First-principles data

[RPBE//rev-vdW-DF2] the reaction Ir(CH3)F5* → IrF5* + CH3* on Al/Ir-terminated IrAl(110) (remark: only an estimate, as no saddle converged): activation energy (Ea) relative to the adsorbed reactant state = 1.70 eV
[PBEsol ΔSCF on r2SCAN+rVV10 geometries] α-cristobalite SiO2(101) slab with single (Q3) silanols at a coverage of 4.9 nm⁻², O atom (in a molecule with no bond to the surface; bonded to H and O; accepting an H bond from O) of intact adsorbed H2O2, 0.61 nm⁻² coverage (remark: not checked against measurements; less sure, as electrons probably drifted into a level that the hole pulls down): BE(O 1s) − BE(O 1s of O bonded to H and O in gaseous H2O2) = -0.01 eV
[PBEsol on HSE06 geometries] InGaZnO4 in P2/m, Hf on In's site next to a vacancy of Ga, Ga and Zn ordered in rows, charge -1, spin 1/2, on the In site with 6 O at a mean 2.19 Å, about C1 symmetry, nucleus: O with 2 Ga at 1.90 to 1.91 Å and 1 Zn at 1.99 Å, 2.61 Å from the atom with the most spin: isotropic hyperfine interaction with the oxygen-17 nucleus = -1.29 MHz, A_dip(¹⁷O) (A∥ = A_iso + 2A_dip) = -6.63 MHz, CQ(¹⁷O) = 4.64 MHz, net unpaired spin inside the atomic Voronoi polyhedron = 0.038 electrons
[one-shot HSE06 on r2SCAN+rVV10 orbitals and geometries] unsupported orthorhombic TiO2(001) film (α-PbO2 type, Pbcn, 6 cation layers), Miller indices referred to a 4.5 × 5.5 × 4.9 Å cell, clean surface (remark: not checked against measurements; these methods wrongly put other TiO2 phases below rutile): energy relative to bulk rutile (P42/mnm) = 291.9 meV per cation, bulk energy difference ΔE (parent crystal minus P42/mnm rutile) = -8.7 meV per cation
[RPBE//rev-vdW-DF2] SiOCH(CH2N(CH3)2)(CH3) adsorbed on the nickel-terminated (100) surface of δ-phase Ni2Si (indexed with b < a < c) (remark: the same calculation in rev-vdW-DF2 missed its lab check): ΔEf (references: CH4(g), NH3(g), H2O(g), SiH4(g), H2(g)) = 4.37 eV
[transition-state theory on r2SCAN+rVV10 (no better than guessing on published processes)] bare W(110) versus hydroxylated monoclinic HfO2(-111), with 2.3 terminal OH and 2.3 bridging OH per nm², initial uptake of tetrakis(dimethylamido)hafnium with no inhibitor, precursor partial pressure 10 Pa (remark: this method missed its lab check on sticking probabilities; first steps on ideal surfaces, not a film's selectivity; this approach missed its lab check on selectivity; uptake on W(110) may be too high; uptake on crystalline HfO2 may be too high): log10 of the uptake rate on W(110) over that on crystalline HfO2 (150 °C) = 0.0, log10 of the uptake rate on W(110) over that on crystalline HfO2 (250 °C) = 0.0, log10 of the uptake rate on W(110) over that on crystalline HfO2 (350 °C) = 0.0
[r2SCAN+rVV10//rev-vdW-DF2] splitting of RuH2(PF3)* into co-products RuH2* and PF3* on the (0001) face of ruthenium (remark: the same calculation in rev-vdW-DF2 missed its lab check; an earlier saddle may be higher): activation energy (Ea) relative to the adsorbed reactant state = 0.08 eV
[RPBE//r2SCAN+rVV10] H-covered Si(001)-(2×1) whose reaction site has one Ge atom directly underneath, reaction SiCl2(g) + H* → SiHCl2* (insertion in a surface bond) at a surface Si atom, surface cell area 2.36 nm² (remark: not checked against measurements): energy of adsorption before reaction, with negative values for bound states = 0.28 eV, ΔE_rxn from the separated reactants to the product = -1.18 eV
[optB88-vdW//rev-vdW-DF2] AlF(ads) on Rh(111) (remark: the same calculation in rev-vdW-DF2 missed its lab check on binding energies): ΔG_ads (harmonic approximation, 200 °C, 10 Pa) = -1.96 eV, ΔG_ads (harmonic approximation, 300 °C, 10 Pa) = -1.72 eV, ΔG_ads (harmonic approximation, 400 °C, 10 Pa) = -1.49 eV
[transition-state theory on rev-vdW-DF2//r2SCAN+rVV10] bare Mo(110), reaction AlEt3 → C6H14Al* + H* (by C-H scission; AlEt3 = triethylaluminium), 1.12 nm² cell, gas at 10 Pa (remark: this method missed its lab check on sticking probabilities; a lower path may exist; with estimated vibrations): Arrhenius activation energy for reaction from the adsorbed state (250 °C) = 0.35 eV, log10 of the rate constant from the adsorbed state in s⁻¹ at 250 °C = 9.6, common logarithm of the rate coefficient for the reverse process (per second) at 250 °C = -0.2, log10 of the reactive sticking coefficient at 250 °C = 0.0
[DD-PBE0] a-Ga-Zn-O (Ga:Zn = 1:5) containing an O_i defect, at a site where it relaxes in charge state 0 to a peroxide ion, with O–Zn bonds of 2.03 and 2.04 Å on one O and 1.90 and 2.16 Å on the other (remark: a learned potential made the glass; not checked against measurements, and a related check on crystals missed; a single hole may be bound too weakly; one site in one model): (0/1−) acceptor level below the conduction band = 1.74 eV, (1−/2−) double acceptor level below the conduction band = 1.91 eV, (0/1−) acceptor level above the valence band = 1.87 eV, (1−/2−) double acceptor level above the valence band = 1.69 eV
[r2SCAN meta-GGA] rutile SnO2, Cu at an interstitial site, in the energetically most favorable arrangement on its migration route (remark: the supercell may bias an open shell's anisotropy; not checked against measurements): lowest principal value of the defect elastic dipole, q = +2, Fermi energy at the valence-band maximum (expansion positive) = 6.2 eV, middle of the three eigenvalues of the elastic dipole P, charge state q = +2, Fermi level pinned at the VBM, P > 0 for expansion = 9.8 eV, elastic dipole tensor, max. principal value (q = +2, EF at VBM, > 0 for expansion) = 14.1 eV
[PBE0-D3(BJ)/SMD//B3LYP-D4 with no outer waters] the aqueous conversion of [TiF5(H2O)]²⁻ (octahedral, doublet) to [TiF5]²⁻ (trigonal bipyramidal, doublet), balanced by liquid water (remark: not checked against measurements): change in standard Gibbs free energy at 25 °C = -0.4 kJ/mol
[HSE06-D3//r2SCAN+rVV10] BuSH adsorbed on bare Cu2O(111), coverage 0.81 per nm², intact (remark: not checked against measurements): electronic adsorption energy ΔE_ads, exothermic negative = -2.00 eV
[rev-vdW-DF2] surface reaction CH3CHCH_ads → CH3CCH_ads + H_ads on RhAl(110), Al/Rh termination: carbon-hydrogen distance in the activated complex (bond being broken) = 1.55 Å, ν‡ (magnitude of the imaginary frequency, fixed slab) = 782 cm-1, net adsorbate charge at the transition state from Bader analysis = -0.63 e, ZPE(TS) − ZPE(reactant state) = -0.14 eV
[DFT (PBEsol)] wurtzite Al0.75Sc0.25N with silicon substituted on 6.25% of cation sites and a compensating cation-vacancy concentration of 2.08% of cation sites, 0 GPa, one Al32Sc12Si3N48 quasirandom supercell, spatially uniform +P to −P switching through P6_3/mmc (remark: the same calculation in r2SCAN+rVV10 missed its lab check; real films switch at far lower fields): intrinsic coercive field from the maximum slope of the switching path, forward = 15.0 MV/cm, backward-switching intrinsic Ec, from the steepest gradient of the energy–polarization path = 16.4 MV/cm
[DD-PBE0 on r2SCAN geometries] interstitial Sr in amorphous InGaZnO4, in charge state +2, EF = (E_VBM + E_CBM)/2, averaged over the most favourable site per cell (remark: not checked against measurements; a learned potential made the glass): E_sol vs. isolated Sr atom = -7.63 eV
[ωB97M-V//ωB97X-D3(BJ)] Si(SiCl3)⁺ (rearranged) + Cl + 2e⁻ channel in the electron ionization of gas-phase Si(SiCl3)Cl (remark: not checked against measurements): 0 K thermochemical threshold energy = 11.51 eV
[r2SCAN+rVV10 on rescaled r2SCAN geometries] Al3Sc in Pm-3m, interstitial B, most stable site, B next to 4 Al and 2 Sc, B taken from B2H6 with release of H2 (remark: not checked against measurements): E_sol (no ZPE) = 1.61 eV, solution energy E_sol with r²SCAN ZPE = 1.29 eV
[HSE06 on r2SCAN geometries] amorphous In-Ga-Zn-O (In:Ga:Zn = 3:1:1), O atom (of a hydroxyl; neighbours In at 2.12 Å (which has 7 O), In at 2.18 Å (6 O); H at 0.992 Å; 0.99 Å from the defect) at interstitial H (charge +1; as a hydroxyl; nearest metals In at 2.4 Å, In at 2.8 Å, Zn at 2.8 Å, In at 2.8 Å and In at 2.9 Å) (remark: such values missed their lab check; a learned potential made the glass; the sign means little, as η is near 1): ¹⁷O QCC (C_Q) = -4.75 MHz, ηQ = 0.92
[RPBE ΔSCF on r2SCAN+rVV10 geometries] bare Ir(111) slab, S atom (bonded to H and C, and to Ir of the surface) of intact adsorbed BuSH, 0.98 nm⁻² coverage (remark: its lab check passed, but had no case like this): S 2p3/2 BE (vs. EF, one-point calibration to experiment) = 163.60 eV
[r2SCAN+rVV10] M-phase (P21/c) HfO2 (-101) film with 8 layers of metal ions and vacuum on both sides, zero adsorbate coverage (remark: the same calculation in HSE06 missed its lab check; the k-mesh can miss a band edge): ionisation energy from the bulk band edge (mean of both faces) = 7.04 eV
[transition-state theory on optB88-vdW//r2SCAN+rVV10] bare Cu(111), trimethylaluminium adsorbed on a full inhibitor layer of butanethiol (bound by BuSH → C4H9S* + ½ H2; 6.1 per nm²), less one molecule per cell,, 1.48 nm² cell (remark: not checked against measurements; with estimated vibrations): activation energy for molecular desorption from the Arrhenius equation at 250 °C = 0.55 eV, log10 k_des (k_des in s⁻¹) for desorption of the intact molecule at 150 °C = 10.8, log10 k_des (k_des in s⁻¹) for desorption of the intact molecule at 250 °C = 12.1, log10 k_des (k_des in s⁻¹) for desorption of the intact molecule at 350 °C = 12.9
[r2SCAN+rVV10] H-terminated Ge(100)-(2×1) (one H per dimer atom), band of the symmetric N-C stretch of CH3 bonded to N (mixed with the rock of CH3 bonded to N; one mode per cell) at the reacting site after the step Ge-H* + SiMe3(NMe2) → Ge-NMe2* + SiHMe3, 1.3 nm² supercell (remark: not checked against measurements; this method's intensities are noisy on Si and Ge, and weak ones by twofold or more; the product may have lower forms): integrated IR absorption intensity per cell, polarised along the surface normal = 18 km/mol
[B2GP-PLYP-D3(BJ)//ωB97X-D3(BJ)] EI fragmentation SnH3(OH) + e⁻ → [OH]⁺ + SnH3 + 2e⁻ (gas phase) (remark: not checked against measurements): 0 K thermochemical threshold energy = 16.77 eV
[B2GP-PLYP-D3(BJ)//ωB97X-D3(BJ)] gas-phase negative ion formation via e⁻ + IrO2H2 → IrO2H⁻ + H (remark: not checked against measurements): 0 K thermochemical threshold energy = -0.08 eV
[HSE06 + one-dimensional multiphonon theory] α-Al2O3 in R-3c, Os on Al's site, net spin 3 μB at charge +2 and 2 μB at charge +1 (remark: depends on where the coupling is taken; such values missed their lab check badly, and real capture can be far faster): hole capture cross-section σp at 300 K via direct multiphonon emission, defect charge q = +1 before capture = 5.8e-22 cm², hole capture cross-section σp at 150 K via direct multiphonon emission, defect charge q = +1 before capture = 6.2e-23 cm², hole capture cross-section σp at 450 K via direct multiphonon emission, defect charge q = +1 before capture = 2.3e-21 cm², hole capture coefficient Cp at 300 K by direct multiphonon capture, initial charge state +1 = 4.6e-15 cm³/s, Ea of the hole-capture cross-section σp(T) around 300 K (initial charge state q = +1) = 0.08 eV
[transition-state theory on rev-vdW-DF2//r2SCAN+rVV10] W(110) (clean surface), tetraisopropoxohafnium adsorbed on a full inhibitor layer of aniline (bound by aniline → C6H6N* + ½ H2; 2.0 per nm²), in-plane cell area 1.48 nm², pressure of the gas 10 Pa (remark: not checked against measurements; with estimated vibrations): log₁₀ of the equilibrium fractional surface coverage of the undissociated molecule at 250 °C, reactions excluded = -2.9
[DFT-LDA] wurtzite Al0.75Sc0.25N with Be on 4.17% of the cation sites and O on 4.17% of the anion sites, zero external stress, random alloy modelled by one Al34Sc12Be2N46O2 SQS (remark: not checked against measurements): lattice parameter a = 3.203 Å, unit-cell edge c = 4.909 Å
[rev-vdW-DF2] Co(iPr-amd)2 adsorbed on Si-terminated CoSi2(111) precovered with 5.4 Cl per nm², 1.49 nm² cell, iPr-amd: N,N'-diisopropylacetamidinate (remark: this method missed its lab check on clean surfaces; includes a transfer of charge that depends on the cell, and is probably overstated; it binds differently on the clean surface): adsorption energy penalty vs. the clean surface (positive = weaker binding) = 0.50 eV
[DFT (PBEsol)] wurtzite AlN doped with 16.7% B on the cation sites, zero stress, one Al40B8N48 special quasirandom structure (SQS), single-domain (remark: not checked against measurements): C11 = 411 GPa, C12 = 144 GPa, C13 = 118 GPa, C33 = 380 GPa, C44 = 123 GPa
[r2SCAN+rVV10] perovskite (SrTiO3)_8 containing 5 substitutional Sn at Ti positions, stress-free P1 structure, one SQS configuration, axes of the pseudocubic cell with a ≤ b ≤ c (remark: not checked against measurements; the cell is polar, so this may be a frozen ferroelectric's response; its symmetry isn't settled; omits the quantum motion that keeps real SrTiO3 non-polar; includes local shifts around the defects): point-charge polarization with formal ionic charges = 5.3 μC cm⁻²